Simulation summary

formula, symmetry, system, method, remark, result
osmium, P63/mmc, Cu impurity, RPBE on r2SCAN geometries, the same calculation in r2SCAN missed its lab check on differences between solutes, "activation energy for vacancy-mediated diffusion at equilibrium, referenced to the most stable site 5.47 eV"
gas-phase dissociation SnMe2I2⁻ → SnMeI2 + CH3⁻, -, -, ωB97M-V//ωB97X-D3(BJ), not checked against measurements, 0 K dissociation energy 4.31 eV
clean Ge(001)-(2×1) surface, -, "reaction SiHCl3(g) → SiCl3* + H* (dissociative adsorption) at the two atoms of one dimer (bare Ge and bare Ge), lateral cell area of 2.56 nm²", transition-state theory on HSE06-D3(BJ)//r2SCAN+rVV10, r2SCAN+rVV10 missed its lab check on barriers, "log10 r (r in s⁻¹ per free site), from the gas phase at 1 Torr and 300 °C 0.7; log10 r (r in s⁻¹ per free site), from the gas phase at 1 Torr and 400 °C 0.8; log10 r (r in s⁻¹ per free site), from the gas phase at 1 Torr and 500 °C 0.9; lg(k/s⁻¹), adsorbed state → TS, at 300 °C 6.4; lg(k/s⁻¹), adsorbed state → TS, at 400 °C 7.2; lg(k/s⁻¹), adsorbed state → TS, at 500 °C 7.8"
•Ge≡Ge3 defect near the GeO2/Ge(001) interface, -, "located in Ge, interface 2 at a distance of 1.5 Å", HSE06, one site in one model; shallow levels aren't counted, charge state of lowest formation energy with E_F at the germanium valence band edge 0.00 e; stable charge state with the Fermi level at the conduction band minimum of Ge -1 e
hydrogen-passivated Si(100)-2×1 surface with one hydrogen atom on each dimer atom, -, "etch step (*O)(*Si)(*SiH)SiF + HF(g) → (*Si)(*SiH)SiF2···*OH (HF adding across the Si-O back bond; O inserted in one of its back bonds), 1.18 nm² slab model", RPBE//r2SCAN+rVV10, not checked against measurements, pre-reaction adsorption energy (negative = favorable) -0.08 eV; reaction energy ΔE_r (product relative to isolated reactants) 0.73 eV; reaction energy from separated reactants to product at the most favorable site found 0.54 eV
half-monolayer (2×1) phase of O in triply coordinated sites on Mo(110), -, "C atom (bonded to 3 H and Si; one of 3 alike) of intact adsorbed SiMe3Cl, adsorbed at an areal density of 0.89/nm²", r2SCAN ΔSCF on r2SCAN+rVV10 geometries, "not checked against measurements; at best metastable, as a reacted form is lower; the hole is probably overscreened in this small cell", "C 1s XPS chemical shift vs. C bonded to 3 H and Si in TMCS vapor with the work function of the adsorbate-free surface added -0.65 eV; final-state (screening) part of the C 1s shift (relative to C bonded to 3 H and Si in gaseous SiMe3Cl, after adding the adsorbate-free surface's work function) -1.73 eV"
gas-phase reaction SiH3N(C(CH3)(NCH3))(CH3) → HMe-amd + SiH2, -, "HMe-amd: N,N'-dimethylacetamidine", optB88-vdW//PBE0-D3(BJ), not checked against measurements, reaction enthalpy at 298 K 270.3 kJ/mol
low quartz (silica), -, "interstitial lithium, total spin moment of 0 μB in the +1 charge state and 1 μB in the 0 charge state", HSE06, one charge is never the lowest (negative U); such energies were too low in their lab check, "vertical excitation energy from the defect level to the CBM, initial charge state 0 3.46 eV; vertical optical emission energy, defect to valence band, charge 0 before capture 4.36 eV"